According to r2SCANh, ordered Mg0.5Zn0.5O (P4/mmm) (under uniaxial strain of +0.5% in the [110] direction) has a calculated band gap E_g of 3.22 eV. Experiment gives Mg0.5Zn0.5O (alloy) a band gap of 4.5 eV (film, metastable solid solution).
At the GGA-PBEsol level, Mg1 N4 Si1 Y2 (I-42m) shows a total (electronic + ionic) dielectric constant of 12.8.